Task: estimate the transition-state theory on rev-vdW-DF2//r2SCAN+rVV10 result for the reaction C6H4N3* + H2 → benzotriazole + H* at a full inhibitor layer of benzotriazole (bound by benzotriazole + OH* → C6H4N3* + H2O; 3.6 per nm²) on a-Al$_{2}$O$_{3}$ (7.2 OH/nm²) (1.11 nm² cell, gas at 10 Pa) (remark: r2SCAN+rVV10 missed its lab check on layers' densities and losses; includes a surface proton's move; one patch of a glass that a learned potential made; other bonds change too; the slab has a lower form).
Answer: Arrhenius activation energy of the reaction from the adsorbed state (250 °C) 1.65 eV and log10 of the rate constant of the reaction from the adsorbed state in s⁻¹ (250 °C) -5.1